Computed values

With r2SCAN+rVV10, we obtain for the reaction AlCl3(g) → AlCl2* + Cl* (dissociative adsorption; AlCl2 goes to the N rest atom and Cl to the In adatom) at an adatom and the nearest rest atom (bare In and bare N) on clean InN(0001̄) 2x2, In adatom model (1.30 nm² surface cell) (remark: the saddle may be that of another motion) a net Bader charge of the reacting N atom at the saddle point of -1.90 e, a net Bader charge of the reacting In atom at the saddle point of 1.56 e, a net Bader charge of the reacting Al atom at the saddle point of 2.41 e and a net Bader charge of the reacting Cl atom at the saddle point of -0.61 e.

Calculations on the reaction AsH3(g) → AsH2* + H* (dissociative adsorption; AsH2 goes to the Ga atom and H to the N atom) at two bonded surface atoms (bare Ga and bare N) on clean (110) surface of GaAs (1.35 nm² surface cell) with r2SCAN+rVV10 yield a net Bader charge of the reacting N atom at the saddle point of -1.47 e, a net Bader charge of the reacting Ga atom at the saddle point of 1.01 e, a net Bader charge of the reacting As atom at the saddle point of 0.40 e and a net Bader charge of the reacting H atom at the saddle point of 0.13 e.

Calculations on the reaction O-Si(SiCl3)Cl2* + NH3 → O-SiCl2(NH2)* + SiHCl3 (co-reactant's ligand exchange; following O-H* + Si2Cl6 → O-Si(SiCl3)Cl2* + HCl; the grafted Si is bonded to one O of the surface; SiCl3 = trichlorosilyl) on (101) surface of α-cristobalite SiO₂ with 4.9 Q³ silanols per nm² (1.63 nm² supercell) with r2SCAN+rVV10 (remark: charges from the smooth valence density) yield a q_Bader(reacting N) at the TS of -1.58 e and a q_Bader(reacting H) at the TS of 0.55 e.

With r2SCAN+rVV10, we obtain for the etch step NF3(g) → F (on 1 C) + NF2 (near the surface, with no covalent bond to it) (NF3 breaking its N-F bond) on bare diamond(100), with symmetric dimers (2×1) (1.01 nm² cell) (remark: r2SCAN+rVV10's magnetism here may be an artefact; charges from the smooth valence density) a net Bader charge on the N atom involved in the reaction at the transition state of 0.81 e and a net Bader charge on the F atom involved in the reaction at the transition state of -0.40 e.